amorphous InGaZnO4, O atom (neighbours Ga at 1.92 Å (which has 4 O), Zn at 1.97 Å (4 O), In at 2.13 Å (5 O), Zn at 2.25 Å (5 O); 2.48 Å from the defect) at an O vacancy (charge 0; the missing O was bonded to 3 In and 1 Ga; nearest metals Ga at 1.8 Å, In at 2.0 Å, In at 2.3 Å, In at 2.6 Å and Ga at 3.6 Å)
functional: LAK with a full core hole on r2SCAN geometries
remark: such values missed their lab check; a learned potential made the glass; it may ionize in a larger cell
ΔE_onset (O K-edge XAS, relative to the same atom without the defect): -0.66 eV
O K-edge XANES centroid shift (same atom, with defect minus without): -0.22 eV